With DFT-PBEsol, we obtain for cubic Co3Ga (Pm-3m) a theoretical band gap of 0.0 eV.
With rVV10, we obtain for monoclinic BiCrCl6 (C2) (spins parallel) a theoretical band gap of 1.5 eV.
Calculations on tetragonal Ba2Li2STeF2 (P4mm) with DFT-PBEsol yield a theoretical band gap of 2.6 eV.
Calculations on tetragonal LaFeO3 (P4/mbm) with HISS (remark: doubtful) yield a theoretical band gap of 2.4 eV.
Calculations on cubic WAl12 (Im-3) with HSE03 yield a theoretical band gap of 0.0 eV.
Calculations on Co3Pd5 (P2/m) with DFT-r2SCAN (remark: not the ground state) yield a theoretical band gap of 0.0 eV.
Calculations on tetragonal Ga2TeSe4 (I4/m) with CAM-B3LYP yield a theoretical band gap of 4.8 eV.
Calculations on Sr2CaGa2As4 (C2/m) (on the lattice of Sr2CaIn2As4) with vdW-DF yield a theoretical band gap of 0.0 eV.
With v2-sregTM, we obtain for Ga2B2P3Sb (R3m) (on the lattice of Al2B2P3Sb) a theoretical band gap of 0.7 eV.
Calculations on tetragonal CaB2Se4 (I4/m) (on the lattice of CaB2S4) with MN15-L yield a theoretical band gap of 2.2 eV.
Calculations on monoclinic Pb3CdSeTe3 (Cm) (+3% biaxial strain in the (001) plane, other dimensions held) with DFT-HSE06 yield a theoretical band gap of 1.2 eV.
Calculations on Ba3Cu6SiGe2 (C2/m) (+1.5% biaxial strain in the (001) plane) with DFT-HSE06 yield a theoretical band gap of 0.0 eV.
Calculations on MnCoP (P4/nmm) with DFT-PBEsol yield a theoretical band gap of 0.0 eV.
Calculations on orthorhombic HfSi3C4 (Amm2) (Imm2 order with 42% unlike pairs) with M06-HF yield a theoretical band gap of 6.7 eV.
With HISS, we obtain for orthorhombic FePd3Au (Cmcm) (on the lattice of FePd3Cu) (remark: doubtful: it relaxed to a cell whose proportions differ from the given one's by over 8%) a theoretical band gap of 0.0 eV.
With DFT-HSE06, we obtain for Ca4In4AsP3 (Pm) a theoretical band gap of 0.0 eV.
Calculations on triclinic C4H8N3O4P (P1) (at 4.5 GPa) with r2SCAN+D3(BJ) yield a theoretical band gap of 3.5 eV.
Calculations on trigonal In3NAs2 (P3m1) with DFT-HSE06 yield a theoretical band gap of 0.0 eV.
Calculations on MoNi3 (R-3m) with DFT-HSE06 yield a theoretical band gap of 0.0 eV.
With DFT-r2SCAN, we obtain for Ti6C5S (C2/m) (at 6 GPa) a theoretical band gap of 0.0 eV.
With TPSSh, we obtain for cubic Fr2KScCl6 (Fm-3m) a theoretical band gap of 5.2 eV.
In the lab, WC (Fm-3m) shows a band gap of 0 eV (cubic, a metal, no gap). Calculations on beta-WC with SCAN yield a theoretical band gap of 0.0 eV.
With B3PW91, we obtain for rhombohedral Pb7S6Se (R-3) a theoretical band gap of 1.4 eV.
With DFT-PBEsol, we obtain for IrF4 (Fdd2) (at 5 GPa) a theoretical band gap of 0.0 eV.
With r2SCAN-L, we obtain for rhombohedral Fe4CoGa2 (R-3m) a theoretical band gap of 0.0 eV.
With DFT-r2SCAN, we obtain for orthorhombic Ti3Pt3Ge2Si (Imm2) (+1.6% biaxial strain in the (001) plane) a theoretical band gap of 1.0 eV.
With HSE06+D3(BJ), we obtain for monoclinic InSb3S3Te3 (Pm) (on the lattice of BiSb3S3Te3) a theoretical band gap of 0.6 eV.
Calculations on Ta2Ru5Co (P4/mmm) with DFT-r2SCAN yield a theoretical band gap of 0.0 eV.
Calculations on orthorhombic La3LuBiSb3 (Amm2) with DFT-HSE06 yield a theoretical band gap of 0.0 eV.
With vdW-DF3-opt1, we obtain for hexagonal SrLa2Zn3Ag3 (P-62m) a theoretical band gap of 0.0 eV.
Experimentally, Fe (Im-3m) has a band gap of 0 eV (a metal, no gap). Calculations on bcc Fe (spins up-up-down) with AM05 yield a theoretical band gap of 0.0 eV.
Measurements on unstrained SiC (6H, P63mc) find a band gap of 2.86 eV (298 K, indirect). Calculations on 36H-SiC (+4.5% uniaxial strain along [0001], other dimensions held) with r2SCAN+D4 yield a theoretical band gap of 2.0 eV.